First-principles data

Formula, System, Functional, Remark, Defect level (+2/0) above E_V of a-Al2O3 [eV]
an O vacancy with added NH near the interface of amorphous Al2O3 on amorphous SiO2, 1.2 Å into the amorphous Al2O3 from interface 1, r2SCAN, one site in one model; the glass itself may hold the carrier; the passivant doesn't stay bonded at the defect; the same calculation in HSE06 missed its lab check, 0.37